Computed values

Fd-3m MgCu2(100) on Fm-3m MgO(100); r²SCAN+rVV10 with HSE06 band edges (remark: this method failed a lab check: a barrier's change between two metals on one substrate); Schottky barrier to the conduction band 2.82 eV; Schottky barrier to the valence band 3.87 eV
Na2S(111) on a tetragonal PbTiO3(100) substrate; r²SCAN+rVV10 with HSE06 band edges; valence-band offset (Na2S minus PbTiO3) 0.334 eV; conduction-band offset (Na2S minus PbTiO3) 1.06 eV
MgF2(100) on a ThOTe(001) substrate; r²SCAN+rVV10 with HSE06 band edges; valence-band offset (MgF2 minus ThOTe) -5.97 eV; conduction-band offset (MgF2 minus ThOTe) 3.12 eV
monolayer PtTe2 on TiN(100); r²SCAN+rVV10 with HSE06 band edges (remark: this method failed a lab check: a barrier's change between two contacts, against spectra); Schottky barrier to the conduction band 0.466 eV; Schottky barrier to the valence band 0.185 eV